crystal & case & functional & remark & fragmentation energy, N → 2 + 2 atoms, both fragments adsorbed [eV] \\
\hline
Sb_4 cluster on Ru(0001) with a 1/4 ML (2×2) O overlayer in hcp hollow sites & lowest total energy among the structures sampled, no cluster-surface reaction & RPBE & the same calculation in r2SCAN+rVV10 missed its lab check; rests on an intact structure that is metastable against reacting with the surface & -0.37 \\